Computed values

Within DD-RSH-CAM, a Ta_Si center in GeSi3 (space group P-4m2) (ordered alloy, Wyckoff position 2g with 2 Si and 2 Ge neighbors at an average distance of 2.38 Å) (remark: a charge may not be stable; this method missed its lab check on levels) is found to have a zero phonon line (hole capture at charge 0) of 0.47 eV.